Computed values

compound & space group & theory & result \\
\hline
Ba5La3S8 & R-3m & r2SCAN+rVV10 & stiffness matrix element C11 102 GPa; stiffness matrix element C12 32.0 GPa; stiffness matrix element C13 45.8 GPa; stiffness matrix element C33 90.8 GPa; stiffness matrix element C44 47.8 GPa; stiffness matrix element C14 -18.9 GPa \\
Cr7Se8 & C2/m & r2SCAN & stiffness matrix element C11 134 GPa; stiffness matrix element C12 52.9 GPa; stiffness matrix element C13 50.0 GPa; stiffness matrix element C22 121 GPa; stiffness matrix element C23 60.3 GPa; stiffness matrix element C33 119 GPa \\